formula	symmetry	case	method	remark	mean electron effective mass [m_e]
La2 Nb1 O8 Ta1	Pnc2	at 12 gigapascals	DFT (PBEsol)	doubtful	2.42
C16H10ZnN4O2	P-1	-	N12	doubtful	5.81
Cu1 Ge2 O5	P-1	-	r2SCAN meta-GGA	-	1.71
Br2 Ca1 Cl4 K1 Sb1	C2	-	SCAN+rVV10	-	1.18
Ag5 Cl1 Te2	C2/m	-	mTASK	-	0.47
Al1 O6 Sc1 Zn3	R3m	-	DFT-LDA	-	0.33
Bi1 N9	R-3	-	rev-vdW-DF2	-	1.67
C2I4O2Pt2	C2/c	at 1 GPa	rVV10	doubtful	1.58
Ga2 S2 Te1	I4_1md	uniaxial strain ∥ [100]: +1%	r2SCAN meta-GGA	doubtful	0.44
N6 Zn1	C2	at 6 gigapascals	r2SCAN meta-GGA	-	0.90
H1 Li1 S1	Pmc2_1	-	DFT-LDA	-	0.44
SrCaLa2CoTe2O12	R3	-	r2SCAN meta-GGA	doubtful	3.55
PbAg2GeO4	I222	-	vdW-DF-cx	-	0.71
cubic CsPbBr3	Pm-3m	uniaxial strain ∥ [110]: +1%	SCAN	-	0.22
delafossite AgInO2	R-3m	-	r2SCAN meta-GGA	-	0.31
pyrite-type MgTe2	-	-	DFT (PBEsol)	-	0.41
Ba2 O8 Si3	P2_1	ε_biax = +0.75% in the (001) plane	DFT (PBEsol)	-	0.45
Na2SeCl2Br4	I4/m	-	WC	-	1.00
C1 N4 Si2	Aea2	(010) biaxial strain, ε∥ = -4.5%, ε⊥ = 0	WC	-	0.72
KAl2TaO6	R-3	-	BEEF-vdW	-	1.41
Ag4 S1 Se3 Te4 Y4	Pm	[001]–[010] shear strain: +5.4%	r2SCAN meta-GGA	-	0.56
CH3SiNO	Pnma	-	DFT (PBEsol)	doubtful	1.13
LaLuO3	Imma	-	HSE06 hybrid DFT	-	0.76
Lu2AlNbO7	Cm	+1.6% biaxial strain in the (001) plane, other dimensions held	r2SCAN meta-GGA	doubtful	2.75